When La2FeTiO6 (P4/mmm) (at 3 GPa) is calculated with DFT-PBE, the density of states within about 0.2 eV of the Fermi level is 0.277 states/eV per atom, the spin polarisation near the Fermi level is -67.45 % and the largest spin moment on one atom is 2.952 μB.

We ran DFT-PBE on TiZrHfN3 (I4mm, no. 107) (under biaxial strain of +1.5% in the (100) plane) and found that its density of states within about 0.2 eV of the Fermi level is 0.350 states/eV per atom.

We ran r²SCAN+rVV10 on Rh2CdSn (Fm-3m) (at 7.5 GPa) and found that its density of states within about 0.2 eV of the Fermi level is 0.547 states/eV per atom and its mean Fermi velocity is 4.114 10⁵ m/s.

When Fe2BaP2I2 (Immm, no. 71) (uniaxial strain ∥ [100]: -0.5%) is calculated with DFT-PBEsol (remark: doubtful), the density of states within about 0.2 eV of the Fermi level is 0.376 states/eV per atom and the spin polarisation near the Fermi level is 1.43 %.

We ran DFT-r2SCAN on B2 TiOs (Pm-3m) and found that its density of states within about 0.2 eV of the Fermi level is 0.182 states/eV per atom.

We ran DFT-PBEsol on HfTlAlBi2 (P-4m2) (-0.8% biaxial strain in the (100) plane) and found that its density of states within about 0.2 eV of the Fermi level is 0.679 states/eV per atom, its energy relative to the unstrained cell is 0.761 meV/atom and its mean in-plane stress, positive in tension is -0.514 GPa.

We ran DFT-PBE on NbTi2Zr2N5 (Immm, no. 71) and found that its density of states within about 0.2 eV of the Fermi level is 0.406 states/eV per atom.

We ran DFT-PBEsol on TaNbCN (Pmm2) (-1.2% biaxial strain in the (010) plane) and found that its density of states within about 0.2 eV of the Fermi level is 0.506 states/eV per atom, its mean Fermi velocity is 3.910 10⁵ m/s, its energy relative to the unstrained cell is 7.530 meV/atom and its mean in-plane stress, positive in tension is -9.244 GPa.

We ran DFT-PBE on Sn3STe2 (I4/mmm, no. 139) (at the lattice parameters of Ge3STe2) and found that its density of states within about 0.2 eV of the Fermi level is 0.184 states/eV per atom.

When Hf2SSe2Te (P3m1, no. 156) is calculated with r²SCAN+D3(BJ) (remark: doubtful), the density of states within about 0.2 eV of the Fermi level is 0.118 states/eV per atom.

When VFeNa2O4 (C2/m, no. 12) is calculated with DFT-PBE (remark: doubtful), the density of states within about 0.2 eV of the Fermi level is 0.601 states/eV per atom.

We ran DFT (LDA) on Ta2RuNiSi2 (R-3m) (remark: doubtful) and found that its density of states within about 0.2 eV of the Fermi level is 0.254 states/eV per atom.

When BiSbO2Te2 (Cmmm, no. 65) (under an applied pressure of 3 GPa) is calculated with DFT-r2SCAN, the density of states within about 0.2 eV of the Fermi level is 0.310 states/eV per atom.

We ran DFT-PBEsol on Zr5CN4 (R-3m, no. 166) (under biaxial strain of -0.8% in the (10-10) plane) and found that its density of states within about 0.2 eV of the Fermi level is 0.319 states/eV per atom, its energy relative to the unstrained cell is 2.365 meV/atom and its mean in-plane stress, positive in tension is -4.018 GPa.

When CuCo7 (C2/m, no. 12) (uniaxial strain ∥ [001]: -1%) is calculated with DFT-PBEsol, the density of states within about 0.2 eV of the Fermi level is 1.089 states/eV per atom, the spin polarisation near the Fermi level is -71.85 %, the largest spin moment on one atom is 1.666 μB, the energy relative to the unstrained cell is 0.679 meV/atom and the uniaxial stress, positive in tension is -1.688 GPa.

When NbZrSi2 (Pmmm, no. 47) is calculated with r²SCAN+rVV10, the density of states within about 0.2 eV of the Fermi level is 0.520 states/eV per atom and the mean Fermi velocity is 5.596 10⁵ m/s.

We ran DFT-PBEsol on Cu3Au-type Rh3Hf (under biaxial strain of -3.6% in the (001) plane) and found that its density of states within about 0.2 eV of the Fermi level is 0.872 states/eV per atom, its mean Fermi velocity is 4.486 10⁵ m/s, its energy relative to the unstrained cell is 48.18 meV/atom and its mean in-plane stress, positive in tension is -15.22 GPa.

When VFe (Pm-3m) is calculated with DFT-PBE, the density of states within about 0.2 eV of the Fermi level is 1.155 states/eV per atom, the mean Fermi velocity is 3.140 10⁵ m/s, the spin polarisation near the Fermi level is 56.70 % and the largest spin moment on one atom is 1.314 μB. When it is measured, the ordered moment is 1.14 μB (CsCl type, ordered, for Fe, approximate, derived from sublattice moments of 80% ordered sample).

We ran DFT-PBE on C40 VSi2 (P6422) (-4.5% biaxial strain in the (10-10) plane) and found that its density of states within about 0.2 eV of the Fermi level is 0.508 states/eV per atom, its energy relative to the unstrained cell is 81.73 meV/atom and its mean in-plane stress, positive in tension is -24.55 GPa.

We ran LAK on AuSb4 (Ccce, no. 68) (remark: doubtful) and found that its density of states within about 0.2 eV of the Fermi level is 0.390 states/eV per atom.

When Tl2SbBi (P4/mmm) (+2% uniaxial strain along [001]) is calculated with DFT-PBE, the density of states within about 0.2 eV of the Fermi level is 0.524 states/eV per atom and the mean Fermi velocity is 6.465 10⁵ m/s.

When orthorhombic SnAg3 (under biaxial strain of +1.6% in the (001) plane, other dimensions fixed) is calculated with DFT-PBEsol (remark: doubtful: the k-mesh, or the interpolation on it, may be too coarse), the density of states within about 0.2 eV of the Fermi level is 0.258 states/eV per atom.

When MnPtNi6 (P4/mmm) (on the lattice of MnCoNi6) is calculated with DFT (LDA), the density of states within about 0.2 eV of the Fermi level is 1.704 states/eV per atom, the spin polarisation near the Fermi level is -0.19 % and the largest spin moment on one atom is 2.365 μB.

When vanadium(III) oxide chloride (Pmmn, no. 59) is calculated with vdW-DF2, the density of states within about 0.2 eV of the Fermi level is 0.680 states/eV per atom, the spin polarisation near the Fermi level is 100 % and the largest spin moment on one atom is 1.958 μB. As measured, it has an ordered moment of 1.48 μB (orthorhombic, for V, 4 K).

When a sheet of MoReS4 is calculated with DFT-r2SCAN, the density of states within about 0.2 eV of the Fermi level is 0.548 states/eV per atom.

We ran DFT-r2SCAN on WVN2 (R-3m, no. 166) (under an applied pressure of 20 GPa) (remark: doubtful) and found that its density of states within about 0.2 eV of the Fermi level is 0.699 states/eV per atom and its mean Fermi velocity is 3.848 10⁵ m/s.

We ran GFN1-xTB (tight binding) on rock-salt GeC (Fm-3m) and found that its density of states within about 0.2 eV of the Fermi level is 0.476 states/eV per atom, its mean Fermi velocity is 5.471 10⁵ m/s and its energy relative to the P63mc structure is 958.3 meV/atom.

When HfTa2S5Se (P3m1) is calculated with r²SCAN+rVV10, the density of states within about 0.2 eV of the Fermi level is 0.418 states/eV per atom.

We ran DFT-PBEsol on Ga2Sn (P63/mmc) (remark: doubtful) and found that its density of states within about 0.2 eV of the Fermi level is 0.364 states/eV per atom and its Drude plasma energy (in the basal plane) is 8.967 eV.

We ran DFT-PBE on NbTiSi2 (P-6m2) and found that its density of states within about 0.2 eV of the Fermi level is 0.490 states/eV per atom and its mean Fermi velocity is 5.656 10⁵ m/s.

When In2AlN2As (P3m1) is calculated with PBE+D4, the density of states within about 0.2 eV of the Fermi level is 0.225 states/eV per atom.

We ran DFT-PBEsol on ZrHfSe4 (R-3m, no. 166) and found that its density of states within about 0.2 eV of the Fermi level is 0.375 states/eV per atom.